Computed values

coincidence interface of tetragonal MoSi2(110) with N-terminated TiN(111), matched at 4:9 surface cells, rotated by 0.1°, TiN strained by 0.9% and 0.6%
functional: r²SCAN
remark: an idealized interface; a lower structure may exist
smallest cross-interface Mo-N distance: 2.11 Å
smallest cross-interface Mo-Ti distance: 2.66 Å
smallest cross-interface Si-N distance: 1.81 Å
smallest cross-interface Si-Ti distance: 2.41 Å

coincidence interface of Mo(110) with Ti-terminated TiN(111), matched at 14:13 surface cells, rotated by 0.8°, TiN strained by 0.2% and -2.7%
functional: r²SCAN
remark: an idealized interface
smallest cross-interface Mo-N distance: 3.59 Å
smallest cross-interface Mo-Ti distance: 2.71 Å